First-principles data

We ran r²SCAN on Cu$_3$Ti (104) in P4/nmm and found that its work function is 4.41 eV.